YbCuSb (space group P63/mmc) was studied in r2SCAN meta-GGA, where its C_abs/V of a small sphere in water (400–700 nm) equals 12 μm²/μm³ and its C_abs/V of a small sphere in water (700–1350 nm) equals 4.1 μm²/μm³.

GaIr2Mg3 (space group Fd-3m) was studied in r2SCAN meta-GGA, where its C_abs/V of a small sphere in water (400–700 nm) equals 15 μm²/μm³ and its C_abs/V of a small sphere in water (700–1350 nm) equals 4.8 μm²/μm³.

Within r2SCAN meta-GGA, AlZnAgMg (space group F-43m) is found to have a C_abs/V of a small sphere in water (400–700 nm) of 6.5 μm²/μm³ and a C_abs/V of a small sphere in water (700–1350 nm) of 2.2 μm²/μm³.

Within r²SCAN+rVV10, BiIn2As (space group I-42d) is found to have a C_abs/V of a small sphere in water (400–700 nm) of 11 μm²/μm³ and a C_abs/V of a small sphere in water (700–1350 nm) of 2.7 μm²/μm³.

AuLaAs (space group P6_3/mmc) was studied in r2SCAN meta-GGA, where its C_abs/V of a small sphere in water (400–700 nm) equals 13 μm²/μm³ and its C_abs/V of a small sphere in water (700–1350 nm) equals 3.7 μm²/μm³.

CoFeMg2La6 (space group R3m) was studied in r2SCAN meta-GGA, where its C_abs/V of a small sphere in water (400–700 nm) equals 20 μm²/μm³ and its C_abs/V of a small sphere in water (700–1350 nm) equals 6.2 μm²/μm³.

BaNi2P4 (space group I4/mmm) was studied in r2SCAN meta-GGA, where its C_abs/V of a small sphere in water (400–700 nm) equals 16 μm²/μm³ and its C_abs/V of a small sphere in water (700–1350 nm) equals 8.6 μm²/μm³.

Within r2SCAN meta-GGA, L12 AgCu3 (space group Pm-3m) is found to have a C_abs/V of a small sphere in water (400–700 nm) of 31 μm²/μm³ and a C_abs/V of a small sphere in water (700–1350 nm) of 0.73 μm²/μm³.

CuHfBaAs3 (space group Cmcm) was studied in r2SCAN meta-GGA, where its C_abs/V of a small sphere in water (400–700 nm) equals 12 μm²/μm³ and its C_abs/V of a small sphere in water (700–1350 nm) equals 4.1 μm²/μm³.

Within r2SCAN meta-GGA, MgZnAl6 (space group Amm2) is found to have a C_abs/V of a small sphere in water (400–700 nm) of 3.7 μm²/μm³ and a C_abs/V of a small sphere in water (700–1350 nm) of 1.1 μm²/μm³.

Al5Cu2Ba (space group Immm) was studied in r2SCAN meta-GGA, where its C_abs/V of a small sphere in water (400–700 nm) equals 9.7 μm²/μm³ and its C_abs/V of a small sphere in water (700–1350 nm) equals 4.5 μm²/μm³.

Ta2HfB4 (space group Immm) was studied in r2SCAN meta-GGA, where its C_abs/V of a small sphere in water (400–700 nm) equals 14 μm²/μm³ and its C_abs/V of a small sphere in water (700–1350 nm) equals 4.8 μm²/μm³.

PtMn2Hf3 (space group P4/mmm) was studied in r2SCAN meta-GGA, where its C_abs/V of a small sphere in water (400–700 nm) equals 10 μm²/μm³ and its C_abs/V of a small sphere in water (700–1350 nm) equals 3.6 μm²/μm³.

Within r2SCAN meta-GGA, Ga3Zn5Ca2 (space group Ibam) is found to have a C_abs/V of a small sphere in water (400–700 nm) of 18 μm²/μm³ and a C_abs/V of a small sphere in water (700–1350 nm) of 5.5 μm²/μm³.

Within r2SCAN meta-GGA, In3Pt2IrY3 (space group P-62m) is found to have a C_abs/V of a small sphere in water (400–700 nm) of 16 μm²/μm³ and a C_abs/V of a small sphere in water (700–1350 nm) of 7.9 μm²/μm³.

NdIr2Si2 (space group I4/mmm) was studied in r2SCAN meta-GGA, where its C_abs/V of a small sphere in water (400–700 nm) equals 18 μm²/μm³ and its C_abs/V of a small sphere in water (700–1350 nm) equals 5.6 μm²/μm³.

Cu2LaCa (space group Fm-3m) was studied in r2SCAN meta-GGA, where its C_abs/V of a small sphere in water (400–700 nm) equals 25 μm²/μm³ and its C_abs/V of a small sphere in water (700–1350 nm) equals 9.7 μm²/μm³.

Ag5Y6Ge (space group Cmmm) was studied in r2SCAN meta-GGA, where its C_abs/V of a small sphere in water (400–700 nm) equals 23 μm²/μm³ and its C_abs/V of a small sphere in water (700–1350 nm) equals 8.3 μm²/μm³.

ReHo2B6 (space group Pbam) was studied in r2SCAN meta-GGA, where its C_abs/V of a small sphere in water (400–700 nm) equals 10 μm²/μm³ and its C_abs/V of a small sphere in water (700–1350 nm) equals 5.8 μm²/μm³.

Al3PdSr (space group I4mm) was studied in r2SCAN meta-GGA, where its C_abs/V of a small sphere in water (400–700 nm) equals 23 μm²/μm³ and its C_abs/V of a small sphere in water (700–1350 nm) equals 4.0 μm²/μm³.

Within r2SCAN meta-GGA, NiFe (space group Pmmn) is found to have a C_abs/V of a small sphere in water (400–700 nm) of 14 μm²/μm³ and a C_abs/V of a small sphere in water (700–1350 nm) of 4.8 μm²/μm³.

Ba2AgTeO6 (space group Fm-3m) was studied in r2SCAN meta-GGA, where its C_abs/V of a small sphere in water (400–700 nm) equals 10 μm²/μm³ and its C_abs/V of a small sphere in water (700–1350 nm) equals 20 μm²/μm³.

Zn7AgY2 (space group P-4m2) was studied in r2SCAN meta-GGA, where its C_abs/V of a small sphere in water (400–700 nm) equals 29 μm²/μm³ and its C_abs/V of a small sphere in water (700–1350 nm) equals 3.1 μm²/μm³.

Zn2Cu3Ca2 (space group C2/m) was studied in r2SCAN meta-GGA, where its C_abs/V of a small sphere in water (400–700 nm) equals 32 μm²/μm³ and its C_abs/V of a small sphere in water (700–1350 nm) equals 3.8 μm²/μm³.